HSE06@PBE run on CdSe, (110) film, about 9 Å thick finished: IP = 6.29 eV
DFT-LDA run on orthorhombic GeSi₃ [Pmc2₁], (010) surface plane, 20.1 Å film, hydrogen-capped finished: IP = 4.42 eV
HSE06 hybrid DFT run on LiNbO2 [P63/mmc], (11-20) surface, 7.2 Å film finished: IP = 3.27 eV
HSEsol run on trigonal SnGe₂Se₂Te [P3m1], (112̄0) surface plane, 8.3 Å film finished: IP = 5.25 eV
DFT (PBEsol) run on rhombohedral AlGaPSb [R3m], (112̄0) surface plane, 8.2 Å film finished: IP = 5.04 eV
r2SCAN+rVV10 run on tetragonal SbOBr [P4/nmm], nanosheet, 2 layers finished: IP = 6.90 eV
PBE0@PBE run on SiO2 [Cc], (010) surface, 8.8 Å film finished: IP = 8.36 eV; vs measured: SiO2 (amorphous): ionisation energy 9.4 eV
PBE+D3 run on chalcopyrite CuAlS2 [I-42d], (110) surface, 5.7 Å film finished: IP = 5.69 eV